CuGaI4 in I-4, #82 was studied in r²SCAN+rVV10, where its phonon cutoff frequency equals 226 cm-1, its highest longitudinal-optic mode frequency at the Brillouin zone centre equals 226 cm-1, its phonon band center equals 102 cm-1, its ΘD from the first moment of the phonon DOS equals 196 K, its largest phonon band gap equals 62 cm-1 and its ZPVE equals 19.0 meV atom⁻¹.
Within r2SCAN meta-GGA, CsCr5S8 in C2/m, #12 (300 K) is found to have a median speed of the phonons responsible for heat conduction along the easiest heat-flow direction of 2.2 km/s and a median relaxation time τ of the heat carriers in the direction of maximum thermal conductivity of 7.1 ps.